Calculated properties

formula & system & theory & remark & result \\
\hline
rupture of the Zr–N bond of Zr(OH)$_{3}$-NHZr(OH)$_{3}$ (a molecular model of the oxidised surface of zirconium nitride) by the HF$_{2}$⁻ anion in water & with 3 extra explicit water molecules and 1 M etchant, route where the new group first attaches to the metal & ωB97M-V/SMD//B3LYP-D4 & this method missed its lab check; includes the metal's uptake of water; the metal may hold too few waters; forms with a further bridge, which can be much lower, were left out & electronic energy of the reactant complex relative to the separated reactants -190.9 kJ/mol; electronic energy of the first transition state relative to the separated reactants (Zr-F forms) -178.0 kJ/mol; electronic energy of the first intermediate relative to the separated reactants (with the bond whole and a new group other than water on the metal) -253.4 kJ/mol; electronic energy of the second transition state relative to the separated reactants (Zr-F forms) -225.1 kJ/mol; electronic energy of the second intermediate relative to the separated reactants (with the bond whole and a new group other than water on the metal) -294.5 kJ/mol; electronic energy of the product complex relative to the separated reactants -294.2 kJ/mol \\
aqueous cleavage of the Si-O bond of Si(OH)2-O in the ring Si(OH)2O(Si(OH)2O)2 (a cluster model of strained SiO2) by acid hydrolysis with H3O⁺ & 3 additional explicit H₂O, etchant at 1 mol L⁻¹, associative reaction path & ωB97M-V/SMD//B3LYP-D4 & this method missed its lab check; probably too high, as the hydronium must stay beside the bond & electronic energy of the reactant complex relative to the separated reactants -57.3 kJ/mol; electronic energy of the first transition state relative to the separated reactants (Si-O forms) -8.0 kJ/mol; electronic energy of the first intermediate relative to the separated reactants (adduct) -24.1 kJ/mol; electronic energy of the second transition state relative to the separated reactants (H transfer) 7.5 kJ/mol; electronic energy of the second intermediate relative to the separated reactants (adduct) 5.2 kJ/mol; electronic energy of the third transition state relative to the separated reactants (Si-O breaks and H transfer) 11.9 kJ/mol \\
NH$_{3}$-induced splitting of the Si–N bond in a water-solvated silicon nitride cluster (Si(OH)$_{3}$-NHSiH$_{3}$) & 3 additional explicit H₂O, etchant at 1 mol L⁻¹, associative reaction path & ωB97M-V/SMD//B3LYP-D4 & this method missed its lab check & electronic energy of the reactant complex relative to the separated reactants -50.2 kJ/mol; electronic energy of the first transition state relative to the separated reactants (Si-O forms and H transfer) -8.7 kJ/mol; electronic energy of the first intermediate relative to the separated reactants (adduct) -31.6 kJ/mol; electronic energy of the second transition state relative to the separated reactants (H transfer) -8.9 kJ/mol; electronic energy of the second intermediate relative to the separated reactants (adduct) -42.5 kJ/mol; electronic energy of the third transition state relative to the separated reactants (Si-N forms) 4.5 kJ/mol \\
the aqueous cleavage of the Hf-O bond of Hf(OH)3-OHf(OH)3 (a cluster model of HfO2) by oxalic acid & 3 further explicit waters, etchant at 1 mol/L, a path on which the metal first binds the new group & ωB97M-V/SMD//B3LYP-D4 & this method missed its lab check; includes the metal's uptake of water; the metal may hold too few waters; forms with a further bridge, which can be much lower, were left out & electronic energy of the reactant complex relative to the separated reactants -191.7 kJ/mol; electronic energy of the first transition state relative to the separated reactants (Hf-O forms) -179.1 kJ/mol; electronic energy of the first intermediate relative to the separated reactants (with the bond whole and a new group other than water on the metal) -221.3 kJ/mol; electronic energy of the second transition state relative to the separated reactants (Hf-O forms) -186.9 kJ/mol; electronic energy of the second intermediate relative to the separated reactants (with the bond whole and a new group other than water on the metal) -247.4 kJ/mol; electronic energy of the product complex relative to the separated reactants -212.4 kJ/mol \\
Si–C bond cleavage by HF in the low-k organosilicate cluster model Si(CH$_{3}$)$_{2}$(OH)-CH$_{3}$ in aqueous solution & dissociative route in 1 M etchant with 3 extra explicit solvent waters & ωB97M-V/SMD//B3LYP-D4 & this method missed its lab check & electronic energy of the reactant complex relative to the separated reactants -27.8 kJ/mol; electronic energy of the first transition state relative to the separated reactants (Si-C breaks and H transfer) 121.2 kJ/mol; electronic energy of the intermediate relative to the separated reactants (with the bond broken and nothing in its place) 83.3 kJ/mol; electronic energy of the second transition state relative to the separated reactants (Si-F forms) 104.7 kJ/mol; electronic energy of the product complex relative to the separated reactants -146.8 kJ/mol \\
aqueous oxidation of the Si-Si bond of SiH(SiH3)2-SiH3 (a cluster model of silicon) by H2O2 with H3O⁺ & microsolvated by 3 additional waters, 1 M etchant with its components preassociated, oxidation in a single step & ωB97M-V/SMD//B3LYP-D4 & this method missed its lab check & electronic energy of the reactant complex relative to the separated reactants -23.3 kJ/mol; electronic energy of the transition state relative to the separated reactants (2 Si-O bonds form, Si-Si breaks, O-O breaks and 2 H transfers) 92.1 kJ/mol; electronic energy of the product complex relative to the separated reactants -517.6 kJ/mol \\
cleavage of the Si-Si bond in the Si model cluster Si(SiH$_{3}$)F$_{2}$-SiH$_{3}$ by HO$_{2}$⁻ in aqueous solution with retention of the anion's O-O bond & 3 additional explicit H₂O, etchant at 1 mol L⁻¹, associative reaction path & ωB97M-V/SMD//B3LYP-D4 & this method missed its lab check & electronic energy of the reactant complex relative to the separated reactants -42.8 kJ/mol; electronic energy of the intermediate relative to the separated reactants (adduct) -113.9 kJ/mol; electronic energy of the second transition state relative to the separated reactants (Si-O forms, Si-Si breaks and H transfer) -37.3 kJ/mol; electronic energy of the product complex relative to the separated reactants -218.3 kJ/mol \\
the aqueous cleavage of the Zn-O bond of Zn(OH)(H2O)2-OIn(OH)2(H2O) (a cluster model of an oxide of In, Ga, Zn or Sn, such as IGZO or ITO) by H2O2 (keeping its O-O bond) & 3 further explicit waters, etchant at 1 mol/L, a path on which the metal first binds the new group & ωB97M-V/SMD//B3LYP-D4 & this method missed its lab check; includes the metal's uptake of water; the metal may hold too few waters; forms with a further bridge, which can be much lower, were left out & electronic energy of the reactant complex relative to the separated reactants -77.7 kJ/mol; electronic energy of the first transition state relative to the separated reactants (Zn-O forms and 2 H transfers) -40.0 kJ/mol; electronic energy of the intermediate relative to the separated reactants (with the bond whole and a new group other than water on the metal) -76.7 kJ/mol; electronic energy of the second transition state relative to the separated reactants (Zn-O breaks) -43.6 kJ/mol; electronic energy of the product complex relative to the separated reactants -59.4 kJ/mol \\